Computed values

[r2SCAN+rVV10] CaSn3Te4 (Cmmm, orthorhombic): shear modulus of elasticity = 27.3 GPa, elastic modulus (E) = 68.2 GPa, Poisson's ratio (μ) = 0.25, D_calc = 5.86 g/cm³, inverse volume compressibility = 45.3 GPa, universal anisotropy index (5G_V/GR + KV/KR − 6) = 2.4
[DFT-r2SCAN] VFeCoPt (Pmmm, orthorhombic): shear modulus of elasticity = 118 GPa, elastic modulus (E) = 293 GPa, Poisson's ratio (μ) = 0.24, D_calc = 11.7 g/cm³, inverse volume compressibility = 184 GPa, universal anisotropy index (5G_V/GR + KV/KR − 6) = 0.68